First-principles data

elementary step CHCHCHCHCH* + * → CHCHCHCHC* + H* on Ru(0001) / harmonic transition-state theory on optB88-vdW//rev-vdW-DF2 (remark: the same calculation in rev-vdW-DF2 missed its lab check on barriers) / log10 of the forward rate constant in s⁻¹ (200 °C): 12.2 / log10 of the forward rate constant in s⁻¹ (300 °C): 12.4 / log10 of the forward rate constant in s⁻¹ (400 °C): 12.5 / log10 of the backward rate constant in s⁻¹ (300 °C, per site at unit coverages): 7.7
the reaction MoH2Cp2* → MoHCp2* + H* on Mo(321) / harmonic transition-state theory on optB88-vdW//rev-vdW-DF2 (remark: the same calculation in rev-vdW-DF2 missed its lab check on barriers; the barrier may be too low, as DFT didn't follow the whole path; it probably has a faster way to split) / log10 of the forward rate constant in s⁻¹ (200 °C): 11.9 / log10 of the forward rate constant in s⁻¹ (300 °C): 12.1 / log10 of the forward rate constant in s⁻¹ (400 °C): 12.2 / log10 of the backward rate constant in s⁻¹ (300 °C, per site at unit coverages): 2.8 / log10 of the reaction probability per collision from the gas (300 °C): 0.0